Calculations on Cl2F2RbSc (P4/mmm, #123) (treated as non-magnetic) with r2SCAN yield a density of 2.85 g/cm³ and a cohesive energy of 4.74 eV/atom.

With r2SCAN+rVV10, we obtain for AsTe3 (C2, #5) (treated as non-magnetic) a density of 6.26 g/cm³, a cohesive energy of 2.58 eV/atom and a states at Fermi level of 0.044 per eV per atom.

With r2SCAN, we obtain for ZrGaSi2 (Cmcm) a density of 5.00 g/cm³, an energy above competing phases of 93 meV/atom, a cohesive energy of 4.88 eV/atom and a states at Fermi level of 0.34 per eV per atom.

Calculations on CsOs2P2 (I4/mmm, #139) with r2SCAN+rVV10 yield a density of 8.58 g/cm³, a cohesive energy of 5.46 eV/atom and a states at Fermi level of 0.469 per eV per atom.

Calculations on Li2O2Sr (P-3m1, #164) with r2SCAN yield a density of 3.71 g/cm³ and a cohesive energy of 4.43 eV/atom.

With r2SCAN, we obtain for Ge2OSe6Sr2Zn (P-42_1m, #113) a density of 4.64 g/cm³, an energy above competing phases of -6 meV/atom and a cohesive energy of 3.88 eV/atom.

With r2SCAN, we obtain for Pr2ScPt2 (C2/m) a density of 9.57 g/cm³, an energy above competing phases of 1 meV/atom and a states at Fermi level of 0.78 per eV per atom.

Calculations on BaPdP (P213) with r2SCAN yield a density of 6.35 g/cm³, an energy above competing phases of -80 meV/atom, a cohesive energy of 4.28 eV/atom and a states at Fermi level of 0.31 per eV per atom.

With r2SCAN, we obtain for cubic perovskite rubidium magnesium chloride a density of 2.86 g/cm³, an energy above competing phases of 5 meV/atom and a cohesive energy of 3.50 eV/atom. When RbMgCl3 (6H, P63/mmc) is measured, the density is 2.77 g/cm³ (single crystal).

With r2SCAN, we obtain for KS2Zr2 (P-3m1, #164) a density of 4.15 g/cm³, an energy above competing phases of 234 meV/atom, a cohesive energy of 4.89 eV/atom and a states at Fermi level of 0.75 per eV per atom.

Calculations on ErNi2Sn (P6_3/mmc, #194) with r2SCAN yield a density of 9.80 g/cm³, an energy above competing phases of 7 meV/atom and a states at Fermi level of 0.56 per eV per atom.

Calculations on CoSb2Y (C2/c, #15) (treated as non-magnetic) with r2SCAN yield a density of 7.27 g/cm³, a cohesive energy of 3.95 eV/atom and a states at Fermi level of 0.639 per eV per atom.

With r2SCAN+rVV10, we obtain for KIr2P2 (I4/mmm) a density of 8.14 g/cm³, a cohesive energy of 5.35 eV/atom and a states at Fermi level of 0.22 per eV per atom.

With PBE, we obtain for Gd3GePd2Sc3 (P-62m, #189) a density of 6.99 g/cm³, an energy above competing phases of 75 meV/atom, a cohesive energy of 4.43 eV/atom and a states at Fermi level of 1.31 per eV per atom.

With PBE, we obtain for millerite (nickel(II) sulfide) a density of 5.44 g/cm³, an energy above competing phases of 13 meV/atom, a cohesive energy of 4.28 eV/atom and a states at Fermi level of 0.51 per eV per atom. In the lab, it shows a density of 5.5 g/cm³ (millerite, given as specific gravity) and a cohesive energy of 4.12 eV per atom (millerite).

With r2SCAN, we obtain for Mg4Cu3Bi4 (P-4m2) a density of 7.48 g/cm³, a cohesive energy of 2.68 eV/atom and a states at Fermi level of 0.187 per eV per atom.

With r2SCAN, we obtain for LiCl·H2O (Imma) a density of 1.79 g/cm³, an energy above competing phases of 7 meV/atom and a cohesive energy of 3.55 eV/atom. When LiCl(H2O) (tetragonal, P42/nmc) is measured, the density is 1.78 g/cm³.

With r2SCAN, we obtain for Ir3Ni2Y (P6/mmm, #191) a density of 13.89 g/cm³, a cohesive energy of 6.24 eV/atom and a states at Fermi level of 0.77 per eV per atom.

Calculations on Bi2O2Te (I4/mmm) with r2SCAN yield a density of 9.41 g/cm³, an energy above competing phases of -9 meV/atom and a cohesive energy of 3.44 eV/atom.

Calculations on AgLaTe2 (P-42_1m, #113) with r2SCAN+rVV10 yield a density of 6.28 g/cm³, an energy above competing phases of 82 meV/atom and a cohesive energy of 4.23 eV/atom.

Calculations on half-Heusler BiNiY with r2SCAN+rVV10 yield a density of 8.95 g/cm³, an energy above competing phases of -6 meV/atom and a cohesive energy of 4.70 eV/atom.

With r2SCAN, we obtain for Cr2Fe3GaGe (Cmmm, #65) a density of 7.50 g/cm³, a cohesive energy of 3.94 eV/atom and a states at Fermi level of 0.515 per eV per atom.

With r2SCAN, we obtain for CsPt3Tl5 (P6/mmm, #191) a density of 10.74 g/cm³, an energy above competing phases of -29 meV/atom, a cohesive energy of 3.36 eV/atom and a states at Fermi level of 0.26 per eV per atom.

With PBEsol, we obtain for AlIr2Y2 (Immm, #71) a density of 9.93 g/cm³ and a states at Fermi level of 0.52 per eV per atom.

With r2SCAN+rVV10, we obtain for Li2PdBi (F-43m) a density of 8.01 g/cm³, an energy above competing phases of -14 meV/atom, a cohesive energy of 3.09 eV/atom and a states at Fermi level of 0.31 per eV per atom.

With r2SCAN, we obtain for BBeO3Rb (P-6, #174) a density of 3.06 g/cm³ and a cohesive energy of 5.78 eV/atom.

Calculations on ErRu2Sc (P4/mmm, #123) with PBEsol yield a density of 10.11 g/cm³ and a states at Fermi level of 0.93 per eV per atom.

Calculations on Ni3Ga4 (P4/mmm) with PBE yield a density of 7.89 g/cm³, an energy above competing phases of 65 meV/atom, a cohesive energy of 3.88 eV/atom and a states at Fermi level of 0.46 per eV per atom.

With r2SCAN, we obtain for Bi2La (Pnnm, #58) (treated as non-magnetic) a density of 9.43 g/cm³, a cohesive energy of 3.69 eV/atom and a states at Fermi level of 0.437 per eV per atom.

With r2SCAN+rVV10, we obtain for scandium diiodide (P-3m1, #164) a density of 5.00 g/cm³, a cohesive energy of 3.66 eV/atom and a states at Fermi level of 0.61 per eV per atom.

With r2SCAN, we obtain for H4MgSr (Cmc2_1, #36) a density of 2.59 g/cm³, an energy above competing phases of -6 meV/atom and a cohesive energy of 2.63 eV/atom.

Calculations on Ta2CS2 (R3m) with r2SCAN+rVV10 yield a density of 8.83 g/cm³, a cohesive energy of 6.94 eV/atom and a states at Fermi level of 0.25 per eV per atom.